DFT results

We ran r²SCAN+rVV10 on the band of the O-H stretch of hydrogen-bonded OH bonded to Si (mixed with the O-H stretch of hydrogen-bonded OH bonded to Ge; the lower in wavenumber of 2 such; one mode per cell) at the reacting site before the step Ge-O-H* + HfCl4 → Ge-O-HfCl3* + HCl (earlier: GeCl4 binds at O-H and loses Cl as HCl, then H2O replaces the grafted group's Cl with OH, releasing HCl (three times)) on α-cristobalite SiO2(101) with 4.9 single silanols per nm² (1.6 nm² cell) and found that its mean length of the bonds involved in the stretch is 0.981 angstrom, its Cartesian force constant of the bonded pair projected onto the bond axis is 40.8 eV/Å², its contribution of the assigned motion to the band is 75 % and its H-bond contact distance between H and O is 1.83 angstrom.